PBEsol predicts that O(i)^{0} in O8 Si3 Ti1 [P2/m] (48-atom cell, chemical potentials of the pure elements) has a formation energy of 2.8 eV.
PBEsol gives a neutral Mg vacancy (6-fold site) in Mg4ZrTiO8 [C2/m] (28-atom cell, from the pure elements) a formation energy of 8.4 eV.
r2SCAN+SOC gives Nb(V)^{0} in C1 N3 Nb2 V2 [Imm2] (32-atom cell, chemical potentials of the pure elements) (remark: doubtful: it includes the strain energy of another functional's geometry) a formation energy of 0.1 eV.
PBEsol gives In(i)^{0} in Ga3 In1 Sb4 [P-43m] (32-atom cell, chemical potentials of the pure elements) (remark: doubtful) a formation energy of 1.5 eV.
MACE-MPA-0 (machine-learned potential) gives a neutral Re-on-Tc antisite in ReTcO6 [P4/mmm] (32-atom cell, from the pure elements) a formation energy of -1.3 eV.
PBE predicts that a neutral Cu-on-S antisite (next to 1 Al and 3 Cr) in CuAlCr4S8 [I-4m2] (28-atom cell, from the pure elements) has a formation energy of 3.7 eV.
SevenNet-l3i5 (machine-learned potential) predicts that v(Ag)^{0} in Ag1 F4 La1 [R-3m] (24-atom cell, chemical potentials of the pure elements) has a formation energy of 0.7 eV.
MACE-MPA-0 (machine-learned potential) gives O(i)^{0} in wurtzite BeO [P63mc] (36-atom supercell at +2.4% equibiaxial strain parallel to (0001), Be-rich growth conditions) a formation energy of 8.7 eV.
SevenNet-l3i5 (machine-learned potential) predicts that a neutral Ge interstitial in GeSi7 [P-4m2] (under -3% of biaxial strain in the (001) plane, 32-atom cell, Si-rich) has a formation energy of 3.4 eV.
PBEsol predicts that Pt(Pd)^{0} in Ge2 Pd1 Pt1 [P21] (32-atom cell, chemical potentials of the pure elements) has a formation energy of 0.1 eV.
PBEsol predicts that v(O)^{0} (next to 1 Mo and 1 Ti) in Ba2 Mo1 O6 Ti1 [P4/mmm] (30-atom cell, chemical potentials of the pure elements) has a formation energy of 5.5 eV.
PBE gives v(Hg)^{0} in Cd1 Hg1 S4 Zn2 [P3m1] (32-atom cell, chemical potentials of the pure elements) a formation energy of 2.6 eV.